First-principles data

When interstitial H in La3YO6 (R-3) (in the growth that favours it most) is calculated with r²SCAN with HSE06 band edges, the formation energy with Fermi level at valence band top (charge +1) is -1.88 eV and the formation energy with Fermi level at valence band top (charge -1) is 4.67 eV.

When a silicon atom occupying a phosphorus lattice site in K2AuP (Cmcm) (under the most favorable growth conditions for the defect) is calculated with r²SCAN+rVV10 with HSE06 band edges, the formation energy with Fermi level at valence band top (charge -1) is 1.33 eV.

When interstitial selenium in Y2MgSe4 (Fd-3m) (under the most favorable growth conditions for the defect) is calculated with r²SCAN+rVV10 with HSE06 band edges, the formation energy with Fermi level at valence band top (charge +2) is 0.78 eV, the formation energy with Fermi level at valence band top (charge +1) is 0.84 eV, the formation energy with Fermi level at valence band top (charge 0) is 1.31 eV and the formation energy with Fermi level at valence band top (charge -2) is 5.92 eV.

When Cd vacancy in MgCdTe2 (I-42d) (in the growth that favours it most) is calculated with r²SCAN+rVV10 with HSE06 band edges, the formation energy with Fermi level at valence band top (charge -2) is 3.87 eV.

We ran r²SCAN with HSE06 band edges on C on N's site in Zr2ON2 (P1) (site 1a at 0.98 1.0 0.74, in the growth that favours it most) and found that its formation energy with Fermi level at valence band top (charge +3) is -0.35 eV, its formation energy with Fermi level at valence band top (charge +2) is 0.77 eV, its formation energy with Fermi level at valence band top (charge 0) is 3.15 eV and its formation energy with Fermi level at valence band top (charge -1) is 4.21 eV.

When a nitrogen atom occupying a sulfur lattice site in defect chalcopyrite ZnGa2S4 (I-4) (under the most favorable growth conditions for the defect) is calculated with r²SCAN with HSE06 band edges, the formation energy with Fermi level at valence band top (charge +3) is 2.42 eV, the formation energy with Fermi level at valence band top (charge +2) is 2.15 eV, the formation energy with Fermi level at valence band top (charge 0) is 2.47 eV and the formation energy with Fermi level at valence band top (charge -1) is 3.85 eV.

When a bromine atom occupying a sulfur lattice site in Cs2Ba3Cu2Sb2S10 (C2/m) (8j site at (0.17, 0.26, 0.23), most favorable growth conditions for the defect) is calculated with r²SCAN+rVV10 with HSE06 band edges (remark: further charges may be stable), the formation energy with Fermi level at valence band top (charge +1) is 0.26 eV and the formation energy with Fermi level at valence band top (charge -1) is 2.14 eV.

We ran r²SCAN+rVV10 with HSE06 band edges on Al vacancy in Ba3Al3As5 (R-3c) (site 18e at 0.27 0 0.25, in the growth that favours it most) (remark: further charges may be stable) and found that its formation energy with Fermi level at valence band top (charge +3) is 1.41 eV, its formation energy with Fermi level at valence band top (charge +2) is 1.36 eV, its formation energy with Fermi level at valence band top (charge +1) is 1.41 eV, its formation energy with Fermi level at valence band top (charge -1) is 1.65 eV and its formation energy with Fermi level at valence band top (charge -3) is 3.95 eV.